α-Al2O3 (R-3c), F on O's site next to Hf on Al's site, charge -1, spin 1/2, about C1 symmetry, nucleus: Al with 5 O at 1.89 to 2.05 Å, 3.05 Å from the atom with the most spin | DD-PBE0 on HSE06 geometries | quadrupole coupling eQVzz/h of ²⁷Al: -10.0 MHz | net spin on the atom (in its Voronoi cell): -0.009 electrons
wurtzite AlN (P63mc), Mg on Al's site next to a vacancy of N, charge +1, spin 1/2, about Cs symmetry, nucleus: Al with 4 N at 1.86 to 1.92 Å, 2.97 Å from the atom with the most spin, mean of 2 alike | PBEsol on HSE06 geometries | quadrupole coupling eQVzz/h of ²⁷Al: -3.39 MHz | net spin on the atom (in its Voronoi cell): 0.004 electrons